## CdSnAs2 (P-4m2), neutral Cd vacancy, 32-atom cell
r2SCAN+D3(BJ) results
remark: doubtful
total spin magnetic moment of the cell: 0.173 μB
highest spin magnetic moment among all atomic sites: 0.018 μB